Calculated properties

NiAlAsSe [R3m] | DFT-r2SCAN | density of states within about 0.2 eV of the Fermi level 0.740 states/eV per atom | mean Fermi velocity 3.948 10⁵ m/s | shear modulus (Hill average) 20.10 GPa | Young's modulus (Hill average) 55.51 GPa | elastic constant C11 138.8 GPa | elastic constant C12 67.36 GPa
Zr2Ir2InAl [P-6m2] | r2SCAN+rVV10 | density of states within about 0.2 eV of the Fermi level 0.606 states/eV per atom
Ta2Au [C2/m], in the V2Au lattice | DFT-r2SCAN | density of states within about 0.2 eV of the Fermi level 0.687 states/eV per atom | shear modulus (Hill average) 69.35 GPa | Young's modulus (Hill average) 196.9 GPa | Poisson's ratio (Hill average) 0.420 | longitudinal speed of sound in a polycrystal 4.867 km/s | transverse speed of sound in a polycrystal 1.810 km/s
SrMg2Hg2 [I4/mmm], +0.8% isotropic strain within the (100) plane | DFT-r2SCAN | density of states within about 0.2 eV of the Fermi level 0.525 states/eV per atom
SrMgAuSi2 [I-4m2] | AM05 | density of states within about 0.2 eV of the Fermi level 0.233 states/eV per atom
Ti2N2Se [P6_3/mmc], in the Hf2N2Se lattice | DFT-HSE06 | density of states within about 0.2 eV of the Fermi level 0.084 states/eV per atom
Y2OsNiGe4 [Amm2] | DFT-r2SCAN | density of states within about 0.2 eV of the Fermi level 0.509 states/eV per atom | shear modulus (Hill average) 24.95 GPa | Young's modulus (Hill average) 69.65 GPa | Poisson's ratio (Hill average) 0.396 | longitudinal speed of sound in a polycrystal 4.250 km/s | transverse speed of sound in a polycrystal 1.765 km/s
HfMgTi2Sb2 [I4mm] | mTASK (remark: doubtful: the average over energy may be far from the value at the Fermi level itself, and can even change the other way) | density of states within about 0.2 eV of the Fermi level 0.702 states/eV per atom
Mg2CoSn [P6_3/mmc], ε_biax = +1% in the (0001) plane, all other strains zero | TPSS | density of states within about 0.2 eV of the Fermi level 0.601 states/eV per atom
CoNi2Sn [P4/mmm] | vdW-DF-C09 | density of states within about 0.2 eV of the Fermi level 1.082 states/eV per atom | mean Fermi velocity 1.630 10⁵ m/s | spin polarisation near the Fermi level -64.03 % | largest spin moment on one atom 0.740 μB
Nb3B4 [Immm], -1% biaxial strain in the (100) plane | DFT-r2SCAN | density of states within about 0.2 eV of the Fermi level 0.269 states/eV per atom | energy relative to the unstrained cell 4.199 meV/atom | mean in-plane stress, positive in tension -6.535 GPa
Ir7Al3 [C2/m], +2% biaxial strain in the (010) plane, other dimensions held | MS-PBEl | density of states within about 0.2 eV of the Fermi level 0.579 states/eV per atom
MgPt4PdSb [P4/mmm], +0.75% biaxial strain in the (001) plane | v2-sregTM | density of states within about 0.2 eV of the Fermi level 0.379 states/eV per atom
HfSnS2Te2 [P-3m1] | r2SCAN+rVV10 | density of states within about 0.2 eV of the Fermi level 0.169 states/eV per atom
Ba2IrO4 [I4/mmm], +1.6% isotropic strain within the (100) plane | r2SCAN+SOC | density of states within about 0.2 eV of the Fermi level 0.420 states/eV per atom
NiAs-type PtBi [P63/mmc] | r2SCAN+SOC | density of states within about 0.2 eV of the Fermi level 0.477 states/eV per atom | mean Fermi velocity 8.035 10⁵ m/s
IrSn2 [Fm-3m], ε_biax = +1.5% in the (110) plane, all other strains zero | MS1 | density of states within about 0.2 eV of the Fermi level 0.438 states/eV per atom | mean Fermi velocity 7.533 10⁵ m/s | energy relative to the unstrained cell 8.043 meV/atom | mean in-plane stress, positive in tension 4.324 GPa
SrZnSn2 [Cmcm] | AM05 | density of states within about 0.2 eV of the Fermi level 0.277 states/eV per atom
Mn2CoGe [P4/mmm], +1.5% isotropic strain within the (001) plane | PBEsol+SOC | density of states within about 0.2 eV of the Fermi level 0.825 states/eV per atom | largest spin moment on one atom 2.231 μB | largest orbital moment on one atom, in size 0.056 μB
BaCa2Zn2Ga2 [R-3m] | DFT-PBEsol | density of states within about 0.2 eV of the Fermi level 0.489 states/eV per atom
WMo8 [I4/mmm] | DFT-HSE06 | density of states within about 0.2 eV of the Fermi level 0.426 states/eV per atom
TiNbNi2Zn2 [P-3m1] | WC | density of states within about 0.2 eV of the Fermi level 0.475 states/eV per atom
CoCuSn [I4mm], under 8 GPa | DFT-HSE06 | density of states within about 0.2 eV of the Fermi level 0.269 states/eV per atom | spin polarisation near the Fermi level -27.37 % | largest spin moment on one atom 1.945 μB
BaPt2Si [P6_3/mmc] | DFT-HSE06 | density of states within about 0.2 eV of the Fermi level 0.441 states/eV per atom
In4NPAs2 [P3m1], under 4 GPa | DFT-HSE06 | density of states within about 0.2 eV of the Fermi level 0.046 states/eV per atom
Ti2MoGe2 [P4/mbm] | DFT-PBEsol | density of states within about 0.2 eV of the Fermi level 0.394 states/eV per atom | shear modulus (Hill average) 90.95 GPa | Young's modulus (Hill average) 231.9 GPa | elastic constant C13 101.1 GPa | elastic constant C33 239.1 GPa | elastic constant C44 119.2 GPa
TaRh [Pm-3m], in the ScRh lattice | DFT-r2SCAN | density of states within about 0.2 eV of the Fermi level 1.392 states/eV per atom | mean Fermi velocity 4.359 10⁵ m/s
MnNi5 [P-62m] | DFT-PBEsol | density of states within about 0.2 eV of the Fermi level 1.427 states/eV per atom | spin polarisation near the Fermi level -27.90 % | largest spin moment on one atom 2.951 μB
MoMnIrGe [F-43m], ε_[001] = +1%, uniaxial | DFT-PBEsol (remark: doubtful) | density of states within about 0.2 eV of the Fermi level 0.337 states/eV per atom | mean Fermi velocity 3.371 10⁵ m/s | spin polarisation near the Fermi level 45.32 % | largest spin moment on one atom 2.640 μB | magnetocrystalline anisotropy (positive for an easy axis) 0.030 meV/atom | magnetocrystalline anisotropy per volume (positive for an easy axis) 0.348 MJ/m³
ZrPt7 [Fm-3m] | DFT (LDA) | density of states within about 0.2 eV of the Fermi level 1.032 states/eV per atom
TaSiCSn [Pmm2] | DFT-r2SCAN (remark: doubtful) | density of states within about 0.2 eV of the Fermi level 0.592 states/eV per atom
PdNi2CuIn6 [Pm] | SG4 | density of states within about 0.2 eV of the Fermi level 0.263 states/eV per atom